Computed values

Crystal  Space group  Method  Remark  Result
Cu2Al2TeSe3  C2, no. 5  r²SCAN  signs depend on the cell's orientation  piezoelectric strain coefficient (d14) 0.3 pC/N; piezoelectric strain coefficient (d16) 0.3 pC/N; piezoelectric strain coefficient (d21) 0.6 pC/N; piezoelectric strain coefficient (d22) -0.3 pC/N; piezoelectric strain coefficient (d23) -0.2 pC/N; piezoelectric strain coefficient (d25) 0.0 pC/N
defect chalcopyrite zinc thiogallate  I-4, no. 82  r²SCAN  signs depend on the cell's orientation  piezoelectric strain coefficient (d14) 2.5 pC/N; piezoelectric strain coefficient (d15) 0.2 pC/N; piezoelectric strain coefficient (d31) -0.1 pC/N; piezoelectric strain coefficient (d36) 3.5 pC/N
MgGa2GeN4  I-42m, no. 121  r²SCAN  signs depend on the cell's orientation  piezoelectric strain coefficient (d14) -2.8 pC/N; piezoelectric strain coefficient (d36) -4.2 pC/N
V6O7F5  P1, no. 1  r²SCAN+U and HSE06  signs depend on the cell's orientation  piezoelectric strain coefficient (d31) -2.1 pC/N; piezoelectric strain coefficient (d32) 1.9 pC/N; piezoelectric strain coefficient (d33) -0.9 pC/N; piezoelectric strain coefficient (d34) -0.2 pC/N; piezoelectric strain coefficient (d35) 1.8 pC/N; piezoelectric strain coefficient (d36) -1.3 pC/N
Na2MnGeO4  Pc  r²SCAN+U and HSE06  signs depend on the cell's orientation  piezoelectric strain coefficient (d11) -17.7 pC/N; piezoelectric strain coefficient (d12) 3.4 pC/N; piezoelectric strain coefficient (d13) 11.7 pC/N; piezoelectric strain coefficient (d15) 0.1 pC/N; piezoelectric strain coefficient (d24) 0.2 pC/N; piezoelectric strain coefficient (d26) 13.8 pC/N
ZnBeTe2  Pmc21  r²SCAN+rVV10 and r²SCAN  signs depend on the cell's orientation  piezoelectric strain coefficient (d15) 1.1 pC/N; piezoelectric strain coefficient (d24) 0.8 pC/N; piezoelectric strain coefficient (d31) 0.5 pC/N; piezoelectric strain coefficient (d32) 0.7 pC/N; piezoelectric strain coefficient (d33) -1.8 pC/N
RbSnIO6  P6_322, no. 182  r²SCAN  signs depend on the cell's orientation  piezoelectric strain coefficient (d14) 1.1 pC/N
YAgMgF6  P42nm  r²SCAN  signs depend on the cell's orientation  piezoelectric strain coefficient (d15) -3.2 pC/N; piezoelectric strain coefficient (d31) -1.2 pC/N; piezoelectric strain coefficient (d33) 2.1 pC/N
CdBeO2  I-42d  r²SCAN  signs depend on the cell's orientation  piezoelectric strain coefficient (d14) 6.7 pC/N; piezoelectric strain coefficient (d36) 20.6 pC/N
Sc4O4S3  Amm2, no. 38  r²SCAN  signs depend on the cell's orientation  piezoelectric strain coefficient (d15) -24.4 pC/N; piezoelectric strain coefficient (d24) -62.3 pC/N; piezoelectric strain coefficient (d31) -1.5 pC/N; piezoelectric strain coefficient (d32) -0.1 pC/N; piezoelectric strain coefficient (d33) 0.2 pC/N
Ba2ZrTiN4  P4mm, no. 99  r²SCAN  signs depend on the cell's orientation  piezoelectric strain coefficient (d15) -0.8 pC/N; piezoelectric strain coefficient (d31) 4.8 pC/N; piezoelectric strain coefficient (d33) -12.9 pC/N
BaAl2GeS6  P1, no. 1  r²SCAN  signs depend on the cell's orientation  piezoelectric strain coefficient (d21) -2.9 pC/N; piezoelectric strain coefficient (d22) 3.5 pC/N; piezoelectric strain coefficient (d23) 0.5 pC/N; piezoelectric strain coefficient (d24) -0.9 pC/N; piezoelectric strain coefficient (d25) 16.1 pC/N; piezoelectric strain coefficient (d26) 2.4 pC/N
Li2MgSi  P-43m, no. 215  r²SCAN  signs depend on the cell's orientation  piezoelectric strain coefficient (d14) -2.6 pC/N
Sr2ZnSbAs  Cmc2_1, no. 36  r²SCAN+rVV10 and r²SCAN  signs depend on the cell's orientation  piezoelectric strain coefficient (d15) -1.0 pC/N; piezoelectric strain coefficient (d24) -7.9 pC/N; piezoelectric strain coefficient (d31) 2.4 pC/N; piezoelectric strain coefficient (d32) -7.4 pC/N; piezoelectric strain coefficient (d33) 3.9 pC/N
Mg2VO3(PO4)  Cm, no. 8  r²SCAN  signs depend on the cell's orientation  piezoelectric strain coefficient (d11) 21.4 pC/N; piezoelectric strain coefficient (d12) -5.1 pC/N; piezoelectric strain coefficient (d13) -6.7 pC/N; piezoelectric strain coefficient (d15) -16.0 pC/N; piezoelectric strain coefficient (d24) -0.2 pC/N; piezoelectric strain coefficient (d26) 2.0 pC/N
MnTaWO6  P4_2nm, no. 102  r²SCAN+U and HSE06  signs depend on the cell's orientation  piezoelectric strain coefficient (d15) 2.3 pC/N; piezoelectric strain coefficient (d31) -2.0 pC/N; piezoelectric strain coefficient (d33) 1.3 pC/N
CdBeTe2  Cm, no. 8  r²SCAN+rVV10 and r²SCAN  signs depend on the cell's orientation  piezoelectric strain coefficient (d31) -0.2 pC/N; piezoelectric strain coefficient (d32) -0.3 pC/N; piezoelectric strain coefficient (d33) 0.1 pC/N; piezoelectric strain coefficient (d35) -1.4 pC/N
BaYCuFeO5  P4mm  PBEsol+U  signs depend on the cell's orientation  piezoelectric strain coefficient (d15) 8.2 pC/N; piezoelectric strain coefficient (d31) -2.2 pC/N; piezoelectric strain coefficient (d33) 18.0 pC/N
C4H4Li2O6  Cc  r²SCAN+rVV10 and r²SCAN  signs depend on the cell's orientation  piezoelectric strain coefficient (d31) 0.0 pC/N; piezoelectric strain coefficient (d32) -0.8 pC/N; piezoelectric strain coefficient (d33) 2.0 pC/N; piezoelectric strain coefficient (d35) -9.4 pC/N
ZnAl2Te3Se  P1, no. 1  r²SCAN+rVV10 and r²SCAN  signs depend on the cell's orientation  piezoelectric strain coefficient (d11) 0.3 pC/N; piezoelectric strain coefficient (d12) -0.2 pC/N; piezoelectric strain coefficient (d13) -0.1 pC/N; piezoelectric strain coefficient (d14) 1.9 pC/N; piezoelectric strain coefficient (d15) 1.0 pC/N; piezoelectric strain coefficient (d16) 0.1 pC/N
vanadium(III) oxyfluoride  P2_1, no. 4  r²SCAN+U and HSE06  signs depend on the cell's orientation  piezoelectric strain coefficient (d14) -0.7 pC/N; piezoelectric strain coefficient (d16) -0.3 pC/N; piezoelectric strain coefficient (d21) 0.5 pC/N; piezoelectric strain coefficient (d22) -1.0 pC/N; piezoelectric strain coefficient (d23) 0.4 pC/N; piezoelectric strain coefficient (d25) -0.3 pC/N
CsSmGeS4  P212121  r²SCAN+rVV10 and r²SCAN  signs depend on the cell's orientation  piezoelectric strain coefficient (d14) 0.5 pC/N; piezoelectric strain coefficient (d25) -2.9 pC/N; piezoelectric strain coefficient (d36) 2.7 pC/N
barium monoaluminate  Ama2, no. 40  r²SCAN  signs depend on the cell's orientation  piezoelectric strain coefficient (d15) -6.3 pC/N; piezoelectric strain coefficient (d24) -0.4 pC/N; piezoelectric strain coefficient (d31) 5.6 pC/N; piezoelectric strain coefficient (d32) 0.6 pC/N; piezoelectric strain coefficient (d33) -6.8 pC/N
AgZnAsS3  Cc, no. 9  r²SCAN  signs depend on the cell's orientation  piezoelectric strain coefficient (d11) 3.1 pC/N; piezoelectric strain coefficient (d12) -1.6 pC/N; piezoelectric strain coefficient (d13) 0.0 pC/N; piezoelectric strain coefficient (d15) 8.9 pC/N; piezoelectric strain coefficient (d24) 11.0 pC/N; piezoelectric strain coefficient (d26) 6.1 pC/N
Ba4GeP4  P-43n, no. 218  r²SCAN+rVV10 and r²SCAN  signs depend on the cell's orientation  piezoelectric strain coefficient (d14) 4.8 pC/N
potassium plumbate  Cmc2_1, no. 36  r²SCAN  signs depend on the cell's orientation  piezoelectric strain coefficient (d15) 28.9 pC/N; piezoelectric strain coefficient (d24) -13.3 pC/N; piezoelectric strain coefficient (d31) 11.1 pC/N; piezoelectric strain coefficient (d32) -18.4 pC/N; piezoelectric strain coefficient (d33) 5.3 pC/N
MgZn2S3  Cmc21  r²SCAN  signs depend on the cell's orientation  piezoelectric strain coefficient (d15) 6.3 pC/N; piezoelectric strain coefficient (d24) 5.4 pC/N; piezoelectric strain coefficient (d31) 2.3 pC/N; piezoelectric strain coefficient (d32) 2.4 pC/N; piezoelectric strain coefficient (d33) -4.5 pC/N
Bi2MnGaO6  P1, no. 1  r²SCAN+U and HSE06  signs depend on the cell's orientation  piezoelectric strain coefficient (d21) -13.6 pC/N; piezoelectric strain coefficient (d22) -27.2 pC/N; piezoelectric strain coefficient (d23) 25.4 pC/N; piezoelectric strain coefficient (d24) -8.2 pC/N; piezoelectric strain coefficient (d25) 5.9 pC/N; piezoelectric strain coefficient (d26) 13.6 pC/N
Ag4HgGe2S7  Cc, no. 9  r²SCAN  signs depend on the cell's orientation  piezoelectric strain coefficient (d31) 8.3 pC/N; piezoelectric strain coefficient (d32) -11.9 pC/N; piezoelectric strain coefficient (d33) -3.2 pC/N; piezoelectric strain coefficient (d35) 28.4 pC/N
PNF2  Cmc2_1, no. 36  r²SCAN+rVV10 and r²SCAN  signs depend on the cell's orientation  piezoelectric strain coefficient (d15) -2.5 pC/N; piezoelectric strain coefficient (d24) -2.4 pC/N; piezoelectric strain coefficient (d31) -1.7 pC/N; piezoelectric strain coefficient (d32) -2.8 pC/N; piezoelectric strain coefficient (d33) 4.4 pC/N
Ti2NiRuSb2  I-42d, no. 122  r²SCAN  signs depend on the cell's orientation  piezoelectric strain coefficient (d14) 15.3 pC/N; piezoelectric strain coefficient (d36) 16.7 pC/N
K3La(AsO4)2  P2_1, no. 4  r²SCAN  signs depend on the cell's orientation  piezoelectric strain coefficient (d14) 1.3 pC/N; piezoelectric strain coefficient (d16) -2.1 pC/N; piezoelectric strain coefficient (d21) -2.7 pC/N; piezoelectric strain coefficient (d22) 5.5 pC/N; piezoelectric strain coefficient (d23) -1.1 pC/N; piezoelectric strain coefficient (d25) 5.1 pC/N